First-principles data

At the r2SCAN meta-GGA level, Ba₂Pt₃SnO₁₂ (barium platinum tin oxide) [Cm] shows a saturation magnetisation μ_0M_s of 0.18 T and a spin polarization ratio at the Fermi level of -99 %.

According to r²SCAN+U, LiTl₂Pu₃O₁₂ (lithium thallium plutonium oxide) [C2/m] has a saturation magnetisation μ_0M_s of 0.038 T.

At the r²SCAN+rVV10 level, C₆H₁₂Cl₂CuN₄O₄ [P2₁/c] shows a saturation magnetisation μ_0M_s of 0.041 T.

According to r2SCAN meta-GGA, intermetallic CeMgAg [P6̄2m] has a saturation magnetisation μ_0M_s of 0.22 T and a spin polarization ratio at the Fermi level of 21 %.